Calculated properties

We ran rev-vdW-DF2 on Ge3Te4 (R3m) and found that its formation energy from the elements is -0.01 eV per atom.

When the (010) surface of Sc5SbSe4 (Immm) is calculated with DFT-r2SCAN, the γ_surf is 0.51 J/m^2.